Simulation summary

Within PBEsol, neutral O(i) in HgMg3STe3 (space group P3m1) (32-atom cell) is found to have a largest atomic shift in the host crystal of 1.042 Å.
Neutral N(i) in hexagonal close-packed osmium (under +1.5% of biaxial strain in the (0001) plane, 36-atom cell) was studied in PBEsol, where its largest atomic shift in the host crystal equals 0.127 Å.
Neutral H(i) in Al4Ga4P5As3 (space group Cm) (32-atom cell) was studied in r2SCAN, where its largest atomic shift in the host crystal equals 0.391 Å.
Neutral O(i) in ordered Sn0.5Ge0.5O (space group P4/nmm) (32-atom cell) was studied in rev-vdW-DF2, where its largest atomic shift in the host crystal equals 0.312 Å.
Within LDA, neutral O(i) in rhombohedral cadmium metastannate (40-atom cell) is found to have a largest atomic shift in the host crystal of 0.721 Å.
Within PBE, neutral O(i) in NbTaLiNaO6 (space group R3) (40-atom cell) is found to have a largest atomic shift in the host crystal of 0.607 Å.
Within PBEsol, neutral N(i) in ordered Sn1.5Ge1.5N4 (space group R-3m) (28-atom cell) is found to have a largest atomic shift in the host crystal of 0.521 Å.
Neutral O(i) in face-centered cubic elemental tin (27-atom cell) was studied in PBE, where its largest atomic shift in the host crystal equals 0.167 Å.